| Compound | Symmetry | Case | Functional | Total energy per atom referenced to zero strain [meV/atom] | Average in-plane stress (σ_xx + σ_yy)/2 (tensile > 0) [GPa] |
|---|---|---|---|---|---|
| orthorhombic ZnGeN2 | Pna21 | +4.5% biaxial strain in the (001) plane, other dimensions held | PBE+D3+U | 51.06 | 15.16 |